When BaGeTeO<sub>6</sub> (space group P-6c2) is calculated with DFT (r2SCAN), the density is 5.46 g cm⁻³, the decomposition energy ΔE<sub>d</sub> (compound minus competing phases) is -62 meV atom⁻¹ and the cohesive energy E<sub>c</sub> is 4.76 eV/atom.
We ran DFT (r2SCAN) on the (100) surface of Mn<sub>3</sub>Fe<sub>3</sub>Cu<sub>2</sub> (space group Pmmm) and found that its specific surface energy is 2.00 J/m2.
We ran r2SCAN+rVV10 on the (001) surface plane of Ag2MgSiTe4 (space group No. 121) (remark: may be polar) and found that its specific surface energy is 0.87 J/m2.
We ran DFT (r2SCAN) on BaInAlTe<sub>4</sub> (space group P4/nbm) and found that its net magnetization is 0.00 μB per atom.
We ran DFT (r2SCAN) on the (10-10) surface of Y<sub>3</sub>GeN<sub>2</sub> (space group P6<sub>3</sub>/mmc) and found that its r2SCAN energy change on adsorption of H<sub>2</sub> without dissociation is -0.10 eV.
We ran DFT (r2SCAN) on KNaCdP<sub>2</sub>O<sub>7</sub> (space group P2<sub>1</sub>/c) and found that its G-modulus is 15 GPa and its Young's modulus of elasticity is 37 GPa.
When Y<sub>31</sub>HfAg<sub>32</sub> (space group Im-3m) is calculated with DFT (r2SCAN), the G-modulus is 30 GPa and the Young's modulus of elasticity is 80 GPa.
We ran r2SCAN's bands and phonons, by Fröhlich's formula on BaBe(AsO<sub>4</sub>)F (space group Cc) and found that its dimensionless Fröhlich carrier–phonon coupling (greater of α<sub>e</sub> and α<sub>h</sub>, r²SCAN phonons) is 13.4.
When 2H-WTe2 (space group P63/mmc) is calculated with r2SCAN+D4, the energy of exfoliation is 20.4 meV/Å^2, the isolated-layer ionization energy IE (work function if metallic) is 4.838 eV, the total magnetic moment per area of an isolated single layer is 0 μB per nm², the calculated offset of the lowest direct gap above the band gap E<sub>g</sub> in a free-standing single layer is 0.00 eV and the calculated band gap increase from bulk to freestanding monolayer is 0.16 eV.
We ran DFT (r2SCAN) on the (110) surface of TiW<sub>31</sub> (space group Fm-3m) and found that its specific surface energy is 3.51 J/m2.
When Cu2SiTe3 (space group Cc) is calculated with r2SCANh, the cell volume per atom is 25.9 A^3/atom.
We ran DFT (r2SCAN) on Hf<sub>3</sub>Nb<sub>2</sub>Al<sub>3</sub> (space group P6<sub>3</sub>/mcm) and found that its bulk modulus is 134 GPa.